Computed values

With PBE, we obtain for a sheet of CoNbS4 an electron work function of 5.2 eV.